Computed values

| formula | case | method | remark | result |
|---|---|---|---|---|
| isolated neutral Nb–Sn atom pair | lowest-energy electronic solution found, head-on encounter, energy as E_CM | scalar-relativistic r²SCAN | not checked against measurements | distance of closest approach (at 1000 eV) 0.701 Å; distance of closest approach (at 3000 eV) 0.4975 Å |
| an isolated pair of neutral B and Sc atoms | lowest electronic state found, head-on collision, by centre-of-mass energy | scalar-relativistic PBE0 | not checked against measurements | distance of closest approach (at 1000 eV) 0.3044 Å; distance of closest approach (at 3000 eV) 0.1793 Å |
| an isolated pair of neutral Mg and Tc atoms | lowest electronic state found, head-on collision, by centre-of-mass energy | scalar-relativistic Hartree-Fock | not checked against measurements | distance of closest approach (at 3000 eV) 0.3325 Å |
| isolated neutral Rb–Hf atom pair | lowest-energy electronic solution found, head-on encounter, energy as E_CM | scalar-relativistic r²SCAN | not checked against measurements | distance of closest approach (at 300 eV) 0.931 Å; distance of closest approach (at 1000 eV) 0.685 Å; distance of closest approach (at 3000 eV) 0.507 Å |
| isolated neutral Be–Fe atom pair | lowest-energy electronic solution found, head-on encounter, energy as E_CM | scalar-relativistic PBE0 | not checked against measurements | distance of closest approach (at 1 eV) 1.564 Å; distance of closest approach (at 3 eV) 1.360 Å; distance of closest approach (at 10 eV) 1.111 Å; distance of closest approach (at 30 eV) 0.876 Å; distance of closest approach (at 100 eV) 0.655 Å; distance of closest approach (at 300 eV) 0.4613 Å |
| isolated neutral Si–Ba atom pair | lowest-energy electronic solution found, head-on encounter, energy as E_CM | scalar-relativistic r²SCAN | not checked against measurements | distance of closest approach (at 1 eV) 2.020 Å; distance of closest approach (at 3 eV) 1.892 Å; distance of closest approach (at 10 eV) 1.675 Å; distance of closest approach (at 30 eV) 1.427 Å; distance of closest approach (at 100 eV) 1.117 Å; distance of closest approach (at 300 eV) 0.815 Å |
| an isolated pair of neutral Br and Ta atoms | lowest electronic state found, head-on collision, by centre-of-mass energy | scalar-relativistic MP2 | not checked against measurements; lacks spin-orbit coupling, which matters here | distance of closest approach (at 30 eV) 1.427 Å; distance of closest approach (at 100 eV) 1.162 Å |
| isolated neutral Ni–Tl atom pair | lowest-energy electronic solution found, head-on encounter, energy as E_CM | scalar-relativistic PBE0 | not checked against measurements; lacks spin-orbit coupling, which matters here | distance of closest approach (at 1 eV) 1.947 Å; distance of closest approach (at 3 eV) 1.837 Å; distance of closest approach (at 10 eV) 1.634 Å; distance of closest approach (at 30 eV) 1.408 Å; distance of closest approach (at 100 eV) 1.139 Å |
| isolated neutral Cd–Hg atom pair | lowest-energy electronic solution found, head-on encounter, energy as E_CM | scalar-relativistic Hartree-Fock | not checked against measurements | distance of closest approach (at 1000 eV) 0.761 Å; distance of closest approach (at 3000 eV) 0.559 Å |
| isolated neutral B–Mn atom pair | lowest-energy electronic solution found, head-on encounter, energy as E_CM | scalar-relativistic Hartree-Fock | not checked against measurements | distance of closest approach (at 3000 eV) 0.1901 Å |
| isolated neutral O–Mo atom pair | lowest-energy electronic solution found, head-on encounter, energy as E_CM | scalar-relativistic CCSD(T) | not checked against measurements | distance of closest approach (at 1000 eV) 0.4371 Å |
| isolated neutral Zn–Sb atom pair | lowest-energy electronic solution found, head-on encounter, energy as E_CM | scalar-relativistic LDA | not checked against measurements | distance of closest approach (at 1 eV) 1.970 Å; distance of closest approach (at 3 eV) 1.830 Å; distance of closest approach (at 10 eV) 1.608 Å; distance of closest approach (at 30 eV) 1.369 Å; distance of closest approach (at 100 eV) 1.105 Å; distance of closest approach (at 300 eV) 0.878 Å |
| an isolated pair of neutral O and La atoms | lowest electronic state found, head-on collision, by centre-of-mass energy | scalar-relativistic CCSD(T) | not checked against measurements; a point of its curve is missing | distance of closest approach (at 1000 eV) 0.476 Å |
| an isolated pair of neutral He and Zn atoms | lowest electronic state found, head-on collision, by centre-of-mass energy | scalar-relativistic PBE0 | not checked against measurements | distance of closest approach (at 1 eV) 1.823 Å; distance of closest approach (at 3 eV) 1.409 Å; distance of closest approach (at 10 eV) 1.056 Å; distance of closest approach (at 30 eV) 0.804 Å; distance of closest approach (at 100 eV) 0.555 Å; distance of closest approach (at 300 eV) 0.3696 Å |
| isolated neutral Cu–Ga atom pair | lowest-energy electronic solution found, head-on encounter, energy as E_CM | scalar-relativistic CCSD(T) | not checked against measurements; less sure, as one determinant describes the pair poorly | distance of closest approach (at 100 eV) 0.996 Å; distance of closest approach (at 300 eV) 0.779 Å |
| isolated neutral Ni–W atom pair | lowest-energy electronic solution found, head-on encounter, energy as E_CM | scalar-relativistic MP2 | not checked against measurements; less sure, as one determinant describes the pair poorly | distance of closest approach (at 300 eV) 0.849 Å |
| an isolated pair of neutral Ca and Mo atoms | lowest electronic state found, head-on collision, by centre-of-mass energy | scalar-relativistic ωB97M-V | not checked against measurements | distance of closest approach (at 1000 eV) 0.571 Å; distance of closest approach (at 3000 eV) 0.3907 Å |
| an isolated pair of neutral Ca and Xe atoms | lowest electronic state found, head-on collision, by centre-of-mass energy | scalar-relativistic ωB97M-V | not checked against measurements | distance of closest approach (at 1 eV) 2.734 Å; distance of closest approach (at 3 eV) 2.323 Å; distance of closest approach (at 10 eV) 1.925 Å; distance of closest approach (at 30 eV) 1.571 Å; distance of closest approach (at 100 eV) 1.192 Å; distance of closest approach (at 300 eV) 0.883 Å |
| Cs–Cs pair (neutral atoms, isolated) | lowest-energy electronic solution found, head-on encounter, energy as E_CM | scalar-relativistic CCSD(T) | not checked against measurements | distance of closest approach (at 1 eV) 2.965 Å; distance of closest approach (at 3 eV) 2.597 Å; distance of closest approach (at 10 eV) 2.184 Å; distance of closest approach (at 30 eV) 1.809 Å; distance of closest approach (at 100 eV) 1.404 Å; distance of closest approach (at 300 eV) 1.058 Å |
| isolated neutral K–Ca atom pair | lowest-energy electronic solution found, head-on encounter, energy as E_CM | scalar-relativistic r²SCAN | not checked against measurements | distance of closest approach (at 1 eV) 2.670 Å; distance of closest approach (at 3 eV) 2.149 Å; distance of closest approach (at 10 eV) 1.699 Å; distance of closest approach (at 30 eV) 1.346 Å; distance of closest approach (at 100 eV) 0.981 Å; distance of closest approach (at 300 eV) 0.726 Å |
| isolated neutral H–Lu atom pair | lowest-energy electronic solution found, head-on encounter, energy as E_CM | scalar-relativistic LDA | not checked against measurements | distance of closest approach (at 1000 eV) 0.2206 Å; distance of closest approach (at 3000 eV) 0.1266 Å |
| isolated neutral V–Au atom pair | lowest-energy electronic solution found, head-on encounter, energy as E_CM | scalar-relativistic ωB97M-V | not checked against measurements | distance of closest approach (at 1000 eV) 0.644 Å; distance of closest approach (at 3000 eV) 0.4613 Å |
| isolated neutral Cl–Rh atom pair | lowest-energy electronic solution found, head-on encounter, energy as E_CM | scalar-relativistic CCSD(T) | not checked against measurements | distance of closest approach (at 1 eV) 1.670 Å; distance of closest approach (at 3 eV) 1.601 Å; distance of closest approach (at 10 eV) 1.452 Å; distance of closest approach (at 30 eV) 1.254 Å; distance of closest approach (at 100 eV) 1.009 Å; distance of closest approach (at 300 eV) 0.794 Å |
| an isolated pair of neutral Cl and Ge atoms | lowest electronic state found, head-on collision, by centre-of-mass energy | scalar-relativistic r²SCAN | not checked against measurements | distance of closest approach (at 1000 eV) 0.511 Å; distance of closest approach (at 3000 eV) 0.3383 Å |
| isolated neutral H–Ge atom pair | lowest-energy electronic solution found, head-on encounter, energy as E_CM | scalar-relativistic r²SCAN | not checked against measurements | distance of closest approach (at 1000 eV) 0.1647 Å; distance of closest approach (at 3000 eV) 0.0843 Å |
| isolated neutral B–Ag atom pair | lowest-energy electronic solution found, head-on encounter, energy as E_CM | scalar-relativistic LDA | not checked against measurements | distance of closest approach (at 1 eV) 1.441 Å; distance of closest approach (at 3 eV) 1.365 Å; distance of closest approach (at 10 eV) 1.209 Å; distance of closest approach (at 30 eV) 1.015 Å; distance of closest approach (at 100 eV) 0.792 Å; distance of closest approach (at 300 eV) 0.595 Å |
| isolated neutral Ta–Tl atom pair | lowest-energy electronic solution found, head-on encounter, energy as E_CM | scalar-relativistic r²SCAN | not checked against measurements; lacks spin-orbit coupling, which matters here | distance of closest approach (at 1 eV) 2.172 Å; distance of closest approach (at 3 eV) 2.052 Å; distance of closest approach (at 10 eV) 1.830 Å; distance of closest approach (at 30 eV) 1.571 Å; distance of closest approach (at 100 eV) 1.276 Å |
| isolated neutral Mn–Rh atom pair | lowest-energy electronic solution found, head-on encounter, energy as E_CM | scalar-relativistic CCSD(T) | not checked against measurements | distance of closest approach (at 1 eV) 1.723 Å; distance of closest approach (at 3 eV) 1.625 Å; distance of closest approach (at 30 eV) 1.245 Å; distance of closest approach (at 100 eV) 1.014 Å; distance of closest approach (at 300 eV) 0.803 Å; distance of closest approach (at 1000 eV) 0.600 Å |
| isolated neutral Re–Hg atom pair | lowest-energy electronic solution found, head-on encounter, energy as E_CM | scalar-relativistic CCSD(T) | not checked against measurements | distance of closest approach (at 300 eV) 1.026 Å |
| an isolated pair of neutral Be and Se atoms | lowest electronic state found, head-on collision, by centre-of-mass energy | scalar-relativistic MP2 | not checked against measurements | distance of closest approach (at 1 eV) 1.427 Å; distance of closest approach (at 3 eV) 1.359 Å; distance of closest approach (at 10 eV) 1.210 Å; distance of closest approach (at 30 eV) 0.993 Å; distance of closest approach (at 100 eV) 0.715 Å; distance of closest approach (at 300 eV) 0.511 Å |
| isolated neutral Sc–Hf atom pair | lowest-energy electronic solution found, head-on encounter, energy as E_CM | scalar-relativistic MP2 | not checked against measurements; lacks spin-orbit coupling, which matters here; far from CCSD(T), as second order isn't enough | distance of closest approach (at 10 eV) 1.546 Å; distance of closest approach (at 30 eV) 1.328 Å |
| isolated neutral Mg–Al atom pair | lowest-energy electronic solution found, head-on encounter, energy as E_CM | scalar-relativistic Hartree-Fock | not checked against measurements | distance of closest approach (at 1 eV) 2.267 Å; distance of closest approach (at 3 eV) 1.930 Å; distance of closest approach (at 10 eV) 1.503 Å; distance of closest approach (at 30 eV) 1.109 Å; distance of closest approach (at 100 eV) 0.803 Å; distance of closest approach (at 300 eV) 0.590 Å |